{"compound": "ordered CdS₀.₅Te₀.₅", "space_group": "#31", "system": "(100) facet, d_slab = 10.9 Å", "method": "HSEsol", "electron affinity [eV]": 3.9}
{"compound": "ordered Ga₀.₇₅Al₀.₂₅As", "space_group": "#156", "system": "(11-20) facet, d_slab = 10.0 Å", "method": "PBE0@PBE", "electron affinity [eV]": 3.3}
{"compound": "BaBiCuTe₃", "space_group": "#11", "system": "(010) facet, d_slab = 13.2 Å", "method": "PBEsol", "electron affinity [eV]": 3.6}
{"compound": "S₃Ta₂", "space_group": "#11", "system": "(110) facet, d_slab = 8.6 Å", "method": "HSE06", "remark": "doubtful: this k-mesh is coarse for a metal", "electron affinity [eV]": 2.9}
{"compound": "KO₂Y", "space_group": "#194", "system": "(11-20) facet, d_slab = 3.4 Å", "method": "PBEsol", "electron affinity [eV]": 1.3}
{"compound": "CsGaP", "space_group": "#71", "system": "(100) facet, d_slab = 3.8 Å", "method": "r2SCAN+D3(BJ)-ATM+SOC", "electron affinity [eV]": 2.0}
{"compound": "Cd₂PbSeTe₂", "space_group": "#8", "system": "(010) facet, d_slab = 6.8 Å", "method": "LDA", "electron affinity [eV]": 4.0}
{"compound": "Ca₂MgS₃", "space_group": "#164", "system": "(11-20) facet, d_slab = 9.7 Å", "method": "LDA", "electron affinity [eV]": 2.7}
{"compound": "S₂Ti", "system": "nanosheet", "method": "TASK", "electron affinity [eV]": 5.6}
{"compound": "I₃Y", "space_group": "#148", "system": "nanosheet, 2L", "method": "r2SCAN+D3(BJ)", "electron affinity [eV]": 3.5}
{"compound": "ordered InAs₀.₂Sb₀.₈", "space_group": "#82", "system": "(100) facet, d_slab = 20.3 Å", "method": "HISS+SOC", "electron affinity [eV]": 3.6}
{"compound": "Ga3N2P", "space_group": "P3m1", "system": "(11-20) surface, 6.8 Å film", "method": "LDA", "electron affinity [eV]": 4.5}
{"compound": "F₈MgO₂V₂", "system": "nanosheet", "method": "LDA+U", "electron affinity [eV]": 6.0}
{"compound": "AuCs₃Ge₄", "space_group": "#59", "system": "(100) facet, d_slab = 17.8 Å", "method": "vdW-DF3-opt1", "electron affinity [eV]": 2.4}
{"compound": "CaGe2P2", "space_group": "R-3m", "system": "sheet, 1 layer", "method": "HSE06", "electron affinity [eV]": 3.6}
{"compound": "INU", "space_group": "#129", "system": "nanosheet, 2L", "method": "HSE06+D3(BJ)", "remark": "doubtful", "electron affinity [eV]": 3.8}
{"compound": "OZn", "space_group": "#108", "system": "(110) facet, d_slab = 4.5 Å", "method": "HSE06", "electron affinity [eV]": 3.8, "lab value": "OZn (P63mc): electron affinity = 4.17 eV (from conduction band minimum versus vacuum)"}
{"compound": "Cu₂Na₂S₄Zr", "space_group": "#12", "system": "(001) facet, d_slab = 19.5 Å", "method": "r2SCAN", "electron affinity [eV]": 2.5}
{"compound": "GaNSr", "space_group": "#129", "system": "(100) facet, d_slab = 5.7 Å", "method": "HSEsol", "remark": "doubtful: this k-mesh is coarse for a metal", "electron affinity [eV]": 3.3}
{"compound": "SrWO4", "system": "(010) film, about 12 Å thick (on the ordered crystal's own axes)", "method": "HSE06", "electron affinity [eV]": 2.6}
{"compound": "Ga₂PoSe₄", "space_group": "#87", "system": "(100) facet, d_slab = 11.3 Å", "method": "LAK", "electron affinity [eV]": 4.6}
{"compound": "ordered Sn₀.₅Ge₀.₅Se₀.₅Te₀.₅", "space_group": "#160", "system": "(11-20) facet, d_slab = 10.5 Å", "method": "HSE06@PBE", "electron affinity [eV]": 4.0}
{"compound": "N₃Sc₂Y", "space_group": "#59", "system": "(100) facet, d_slab = 9.7 Å", "method": "HISS", "electron affinity [eV]": 1.7}
{"compound": "AlBaHSn", "space_group": "#156", "system": "(11-20) facet, d_slab = 4.6 Å", "method": "vdW-DF-cx", "electron affinity [eV]": 3.3}